r2SCAN predicts that PtSr3O6 [No. 148] (at 600 K) has a median mean free path of heat-carrying phonons of 27 nm, a κ-weighted median phonon speed of 2.4 km/s and a median τ_ph (heat carriers) of 10 ps.
r2SCAN with spin–orbit coupling predicts that free holes in CsLi2O3H3 [No. 11] (remark: The holes are so heavy that they may hop rather than move in bands, which the calculation assumes) has a thermopower at 300 K for a doping level of 1e+18 cm⁻³ of 772 μV/K, a thermopower at 300 K for a doping level of 1e+19 cm⁻³ of 574 μV/K, a thermopower at 300 K for a doping level of 1e+20 cm⁻³ of 379 μV/K and a thermopower at 300 K for a doping level of 1e+21 cm⁻³ of 199 μV/K.
r2SCAN gives Ga4CdP4S [No. 160] (at 600 K) a phonon frequency below which 50% of the heat is carried of 74 cm^-1 and a phonon frequency below which 90% of the heat is carried of 127 cm^-1.
r2SCAN and r2SCAN+rVV10 gives Ag3TaSe2S2 [Cmm2] a refractive index for light polarized along the a axis of 2.202, a refractive index for light polarized along the b axis of 2.233 and a refractive index for light polarized along the c axis of 2.202.
r2SCAN predicts that NbBiO4 [No. 15] (at 300 K) has a median mean free path of heat-carrying phonons of 1.2 nm, a κ-weighted median phonon speed of 2.2 km/s and a median τ_ph (heat carriers) of 0.75 ps.
r2SCAN+rVV10 predicts that TaSr3As3O [No. 62] has a square root of the per-axis mean-square displacement (MSD) of Sr at 298 K of 0.102 Å, a square root of the per-axis mean-square displacement (MSD) of Ta at 298 K of 0.081 Å, a square root of the per-axis mean-square displacement (MSD) of As at 298 K of 0.102 Å and a square root of the per-axis mean-square displacement (MSD) of O at 298 K of 0.096 Å.
r2SCAN with spin–orbit coupling gives LuAsSe [Pnma] (remark: The undoped crystal's own electrons and holes change the coefficient by 10 μV/K or more up to 10¹⁹ per cm³ at 300 K, up to 10²⁰ at 600 K and up to 10²⁰ at 900 K, and the second set's often at heavier doping and lower temperature too. Those values, of which some even have their sign reversed, hang on the gap, and on giving electrons and holes the same relaxation time. r2SCAN usually makes a gap too narrow) a Seebeck coefficient along a at zero doping and T = 300 K of 119 μV/K, a Seebeck coefficient along a at zero doping and T = 600 K of 261 μV/K, a Seebeck coefficient along a at zero doping and T = 900 K of 277 μV/K, an intrinsic Seebeck coefficient along the b axis at 300 K of -52 μV/K, an intrinsic Seebeck coefficient along the b axis at 600 K of -95 μV/K and an intrinsic Seebeck coefficient along the b axis at 900 K of -125 μV/K.
r2SCAN gives Sn5Y2 [No. 59] a phonon energy at which the cumulative resistivity at 77 K reaches 50% of its total of 12 meV.
r2SCAN gives Ca2ZnAsP [Cmc21] a single-crystal elastic constant C11 of 134 GPa, a single-crystal elastic constant C12 of 35.3 GPa, a single-crystal elastic constant C13 of 32.3 GPa, a single-crystal elastic constant C22 of 96.1 GPa, a single-crystal elastic constant C23 of 35.4 GPa and a single-crystal elastic constant C33 of 79.8 GPa.
r2SCAN with spin–orbit coupling predicts that n-type carriers in TiNa2OS2 [No. 14] (remark: The electrons are so heavy that they may hop rather than move in bands, which the calculation assumes) has a (PF/τ)_max (300 K) of 11 ×10¹⁰ W/(m K² s), a (PF/τ)_max (600 K) of 14 ×10¹⁰ W/(m K² s) and a (PF/τ)_max (900 K) of 14 ×10¹⁰ W/(m K² s).
r2SCAN+U gives FeSn(PO4)2 [P21/m] an average vibrational frequency of the iron atoms of 192 cm^-1, an average vibrational frequency of the tin atoms of 204 cm^-1, an average vibrational frequency of the phosphorus atoms of 639 cm^-1 and an average vibrational frequency of the oxygen atoms of 519 cm^-1.
r2SCAN+rVV10 predicts that Ba3SbP [No. 14] (remark: without LO-TO splitting) has a highest phonon wavenumber at q = 0 (without LO–TO splitting) of 232 cm^-1.
r2SCAN predicts that Al6Ge5 [R-3c] has a Fröhlich binding energy for holes of 4 meV and a Fröhlich binding energy for electrons of 3 meV.
r2SCAN predicts that Ru2Yb2O7 [No. 227] (at 300 K) has a third- to second-order force ratio F_3/F_2 in percent at classical thermal displacements of 15, a percentage share of four-phonon interactions in the scattering of heat-conducting phonons of 5 and a Wigner coherence term as a percentage of total κ_L of 9.
r2SCAN+rVV10 and r2SCAN gives MgZnTe2 [P3m1] a maximum longitudinal piezoelectric modulus e of 0.19 C/m2, a largest longitudinal piezoelectric modulus d of 5.5 pC/N, a maximum piezoelectric strain constant in shear of 10.3 pC/N, an unsigned hydrostatic piezo coefficient d_h of 0.7 pC/N, a largest longitudinal open-circuit electric field per unit uniaxial stress of 69.2 mV m/N and a maximum thickness-mode electromechanical coupling coefficient k_t² of 0.7 %.
r2SCAN gives RbLiU2S5 [I4/mcm] (at 300 K) a phonon frequency below which 50% of the heat is carried for a grain size of 100 nm of 43 cm^-1 and a phonon frequency below which 90% of the heat is carried for a grain size of 100 nm of 187 cm^-1.
r2SCAN+rVV10 gives In3YSe4 [No. 166] a vibrational free energy at 50 K of 18 meV per atom, a vibrational free energy at 100 K of 10 meV per atom, a vibrational free energy at 200 K of -21 meV per atom, a vibrational free energy at 298 K of -63 meV per atom, a vibrational free energy at 600 K of -236 meV per atom and a vibrational free energy at 1000 K of -526 meV per atom.
r2SCAN with spin–orbit coupling gives free holes in HfS2 [No. 166] (remark: The undoped crystal's own electrons and holes change the coefficient by 10 μV/K or more up to 10¹⁸ per cm³ at 900 K, and the second set's often at heavier doping and lower temperature too. Those values hang on the gap, and on giving electrons and holes the same relaxation time. r2SCAN usually makes a gap too narrow. HSE06 gives these bands a gap of 1.75 eV) a thermopower at 300 K for a doping level of 1e+18 cm⁻³ of 615 μV/K, a thermopower at 300 K for a doping level of 1e+19 cm⁻³ of 416 μV/K, a thermopower at 300 K for a doping level of 1e+20 cm⁻³ of 219 μV/K and a thermopower at 300 K for a doping level of 1e+21 cm⁻³ of 57 μV/K.
r2SCAN predicts that NbTaO5 [No. 9] (at 300 K) has a phonon frequency below which 50% of the heat is carried for a grain size of 100 nm of 77 cm^-1 and a phonon frequency below which 90% of the heat is carried for a grain size of 100 nm of 252 cm^-1.
r2SCAN predicts that grossite (Al4CaO7) has a Fröhlich coupling constant α_h of 6.8 and a Fröhlich α for electrons of 2.5.
r2SCAN with spin–orbit coupling predicts that free holes in BiAgY4S8 [No. 160] has a thermopower at 600 K for a doping level of 1e+18 cm⁻³ of 652 μV/K, a thermopower at 600 K for a doping level of 1e+19 cm⁻³ of 454 μV/K, a thermopower at 600 K for a doping level of 1e+20 cm⁻³ of 257 μV/K and a thermopower at 600 K for a doping level of 1e+21 cm⁻³ of 77 μV/K.
r2SCAN with spin–orbit coupling gives TiBaSe3 [No. 194] (remark: The undoped crystal's own electrons and holes change the coefficient by 10 μV/K or more up to 10²¹ per cm³ at 300 K, up to 10²¹ at 600 K and up to 10²¹ at 900 K, and the second set's often at heavier doping and lower temperature too. Those values, of which some even have their sign reversed, hang on the overlap, and on giving electrons and holes the same relaxation time. r2SCAN can close a real gap. HSE06 gives these bands no gap) a σ_a/τ (undoped, 300 K) of 17 ×10¹⁸ per Ω m s, a σ_a/τ (undoped, 600 K) of 20 ×10¹⁸ per Ω m s, a σ_a/τ (undoped, 900 K) of 24 ×10¹⁸ per Ω m s, a relaxation-time-normalized electrical conductivity of the undoped crystal parallel to the c axis at 300 K of 62 ×10¹⁸ per Ω m s, a relaxation-time-normalized electrical conductivity of the undoped crystal parallel to the c axis at 600 K of 71 ×10¹⁸ per Ω m s and a relaxation-time-normalized electrical conductivity of the undoped crystal parallel to the c axis at 900 K of 83 ×10¹⁸ per Ω m s.
r2SCAN+U gives Cu2ScCrO4 [P-3m1] (at 600 K) a median mean free path of heat-carrying phonons of 31 nm, a κ-weighted median phonon speed of 3.9 km/s and a median τ_ph (heat carriers) of 7.1 ps.
HSE06 with spin–orbit coupling gives electrons in SrCl2·6H2O [P321] a (PF/τ)_max (300 K) of 2.8 ×10¹⁰ W/(m K² s), a (PF/τ)_max (600 K) of 7.8 ×10¹⁰ W/(m K² s) and a (PF/τ)_max (900 K) of 14 ×10¹⁰ W/(m K² s).
HSE06 with spin–orbit coupling gives holes in Sr2NbN3 [C2/c] a thermopower at 300 K for a doping level of 1e+18 cm⁻³ of 647 μV/K, a thermopower at 300 K for a doping level of 1e+19 cm⁻³ of 450 μV/K, a thermopower at 300 K for a doping level of 1e+20 cm⁻³ of 260 μV/K and a thermopower at 300 K for a doping level of 1e+21 cm⁻³ of 102 μV/K.
r2SCAN+rVV10 gives V2O5 [No. 62] a square root of the a-axis mean-square displacement of V at 298 K of 0.079 Å, an rms displacement u_rms of V along [010] at T = 298 K of 0.070 Å, a root-mean-square displacement of vanadium along the c axis at 298 K of 0.096 Å, a square root of the a-axis mean-square displacement of O at 298 K of 0.109 Å, an rms displacement u_rms of O along [010] at T = 298 K of 0.107 Å and a root-mean-square displacement of oxygen along the c axis at 298 K of 0.117 Å.
r2SCAN and r2SCAN+rVV10 predicts that GaYBa2S5 [No. 36] has a largest component of the Pockels tensor of 2.23 pm/V, a largest EO figure of merit n³r of 24.7 pm/V and a maximum n³r/ε with ε along the applied field of 2.17 pm/V.
r2SCAN gives VMo2S4 [C2/m] (remark: has imaginary modes; may be too low, without LO-TO splitting) a highest phonon frequency ω_max of 429 cm^-1.
r2SCAN with spin–orbit coupling gives HgAg2GeS4 [No. 121] (remark: The undoped crystal's own electrons and holes change the coefficient by 10 μV/K or more up to 10¹⁸ per cm³ at 600 K and up to 10¹⁹ at 900 K, and the second set's often at heavier doping and lower temperature too. Those values, of which some even have their sign reversed, hang on the gap, and on giving electrons and holes the same relaxation time. r2SCAN usually makes a gap too narrow. HSE06 gives these bands a gap of 1.22 eV) a n_i at 300 K of 2.4e+14 cm⁻³, a n_i at 600 K of 1.7e+17 cm⁻³ and a n_i at 900 K of 2e+18 cm⁻³.
PBEsol+U gives rhombohedral Cr2S3 a wavenumber of the highest-lying longitudinal polar phonon of 391 cm^-1.
r2SCAN predicts that TiZr4Pb5O15 [No. 8] has a frequency of the strongest IR mode of 269 cm^-1, a maximum IR mode intensity of 4392 km/mol, a total infrared intensity of 35168 km/mol and a wavenumber of the highest-lying longitudinal polar phonon of 741 cm^-1.
r2SCAN predicts that TeSO4 [No. 9] has a refractive index n for polarisation along θ = 42° from z, φ = 180° from x of 1.820, a refractive index for light polarized along the b axis of 2.052 and a refractive index n for polarisation along θ = 48° from z, φ = 0° from x of 2.085.